a-InGaZnO<sub>4</sub> (cooling rate 270 K/ps), In atom (neighbours O at 2.06, 2.11, 2.11, 2.17 and 2.20 Å; H at 2.06 Å; nearest metal Zn at 3.17 Å; 2.06 Å from the defect) at interstitial H (charge 0; as H on metal; nearest metals Zn at 1.7 Å, In at 2.1 Å, Ga at 2.7 Å, Zn at 2.8 Å and Ga at 3.0 Å)
functional: HSE06 on r²SCAN geometries
remark: a learned potential made the glass; the structure isn't a minimum in HSE06; this form is never the stable one in HSE06
N<sub>s</sub>↑ − N<sub>s</sub>↓ in the atom's PAW sphere: -0.011 electrons
on-site p spin magnetisation within the PAW radius: -0.003 electrons
l = 2 spin population in the atom's PAW augmentation sphere: 0.020 electrons

gas-phase dissociative attachment (e + FeF<sub>2</sub>(CO)<sub>4</sub> → CO + FeF<sub>2</sub>(CO)<sub>3</sub>⁻)
functional: r²SCAN-D4//ωB97X-D3(BJ)
remark: not checked against measurements; a ground state's spin is unsure
thermodynamic threshold (T = 0 K): -2.02 eV

Mg impurity at the (11-21) symmetric tilt boundary with [1-100] tilt axis in hexagonal close-packed Ru, solute concentration at the boundary of 1 atom/0.84 nm²
functional: PBEsol
remark: the same calculation in r2SCAN missed its lab check
lowest segregation energy, referenced to a substitutional site in bulk Ru (negative values favour segregation): -0.63 eV

amorphous 1:4:1 indium-gallium-zinc oxide, Ga atom (bonded to 5 O; to 4 O without the defect; 1.83 Å from the defect) at an O vacancy (charge +2; the missing O was bonded to 3 Ga; nearest metals Ga at 1.8 Å, Ga at 2.1 Å, Ga at 2.3 Å, In at 2.8 Å and Ga at 3.3 Å)
functional: LAK on r²SCAN geometries
remark: such values missed their lab check; a learned potential made the glass; includes a lasting rearrangement of the glass
⁷¹Ga NMR quadrupolar coupling parameter C_Q: -13.0 MHz

absorbed moisture (a single H2O, molecular or as two -OH groups) in amorphous indium-gallium-zinc oxide with a metal atom ratio of 1:3:2, at a site beside a void where it rests at charge 0 as two hydroxyls, with O bonded to Zn at 1.94 Å, In at 2.14 Å, Zn at 2.39 Å, and O bonded to Zn at 2.04 Å, In at 2.18 Å, In at 2.42 Å
functional: DD-PBE0
remark: a learned potential made the glass; not checked against measurements, and a related check on crystals missed; one site in one model
energy of the hydroxyl pair with respect to the undissociated molecule: -0.46 eV

cleavage of the Ga–O bond by H<sub>3</sub>PO<sub>4</sub> in water for the Ga(OH)F(H<sub>2</sub>O)-OGa(OH)<sub>2</sub>(H<sub>2</sub>O) cluster model of Ga<sub>2</sub>O<sub>3</sub>, +3 explicit H₂O, c(etchant) = 1 mol/L, metal first coordinates the entering group, alternative to the most favorable path found
functional: ωB97M-V/SMD//B3LYP-D4
remark: this method missed its lab check; the metal has fewer neighbors than in many solids, so may react far more easily than its film; the metal may hold too few waters; ωB97M-V's barriers on metals are below measured ones; forms with a further bridge, which can be much lower, were left out
ΔG‡(25 °C, largest rise from reactants or any earlier minimum): 50.7 kJ/mol

GeH4 adsorbed on bare CoSi2(111), ending in a Si-Co-Si trilayer, coverage 0.91 per nm², intact
functional: rev-vdW-DF2
remark: not checked against measurements; at best metastable, as a reacted form is lower in r2SCAN+rVV10
adsorption energy, negative when adsorption is favourable: -0.20 eV

Cl-terminated Si(100)-(2×1) (one Cl per dimer atom), C atom (in C6H10; bonded to 3 H and C; one of 2 alike) of reacted 3-hexyne (turned into C6H10Cl (with Cl from the slab, on Si)), θ = 0.85 nm⁻²
functional: r²SCAN ΔSCF on r²SCAN+rVV10 geometries
remark: other products may be lower
C 1s binding energy (referenced to the vacuum level of the adsorbate-free surface, calibrated to one measured line): 289.88 eV